Simulation summary

compound	symmetry	system	functional	volume [Å³/atom]
K6AsBi	P-6m2	-0.5% biaxial strain in the (10-10) plane	WC	40.0
triclinic C10H10O4Te2	P-1	-	rVV10	11.3